First-principles data

* HfO2 (polar orthorhombic, No. 29) doped with La and Ta on 6.25% and 6.25% of the cation sites respectively, epitaxially strained to the (001) plane of the polar phase at +2% biaxial strain, in its own lowest-energy orientation, single Hf28La2Ta2O64 SQS: r2SCAN+rVV10 effective coordination number of lanthanum 6.8, average bond length of La 2.384 Å, effective coordination number of hafnium 6.5, average bond length of Hf 2.139 Å, effective coordination number of tantalum 6.1, average bond length of Ta 2.039 Å